DFT results

- Hf2SiN4 (Pca21): r2SCAN+rVV10 magnetic moment 0.00 μB per atom
- cubic Mo₂MgO₄ (Fd3̄m): r2SCAN+U atomic volume 12.1 Å³ per atom